Calculated properties

We ran r²SCAN+rVV10 on In4AlPAs4 [R3m] (-3% uniaxial strain along [11-20]) and found that its calculated smallest direct gap is 0.496 eV.